DFT results

compound  symmetry  system  method  remark  result
La₂PtPd₂  Immm  (100) slab, slab thickness = 12.4 Å  r2SCAN+SOC  -  work function 3.16 eV
BaCu₄O₄  P4/nbm  rubidium substitutional on barium (RbBa), 1-in-4 replacement  r2SCAN meta-GGA  -  a-axis length 6.506 Å; cell parameter along the c axis 6.475 Å; average bond length at the dopant site (8 nearest neighbors) 2.966 Å; volume change per atom 2.797 %
tetragonal PtS  -  silver substitutional on platinum (AgPt), 1-in-16 replacement  SCAN  doubtful: the moment doesn't fit the electron count, so bands are partly filled on this k-mesh  total spin magnetic moment of the cell 0.778 μB; maximum local spin moment 0.179 μB
Pd₂In  Pnma  (100) slab, slab thickness = 11.3 Å  DFT (PBEsol)  -  DOS within ~0.2 eV of E_F 0.413 states/eV per atom
PtNi₂CuAl₂  P4mm  (110) slab, slab thickness = 8.2 Å  r2SCAN meta-GGA  -  work function 4.95 eV
AgCo₄MnTe₅Se₃  Cm  -  PBEsol+DMFT  -  computed electronic band gap 0.00 eV
MgZn₂WO₆  R3  -  DD-r2SCANH  -  computed widest gap in the density of states around E_F 4.912 eV; computed E_LUMO − E_HOMO 4.912 eV
CdAs₂  I4₁22  tungsten substitutional on cadmium (WCd), 1-in-8 replacement  r2SCAN+rVV10  -  total spin magnetic moment of the cell 1.931 μB; maximum local spin moment 1.169 μB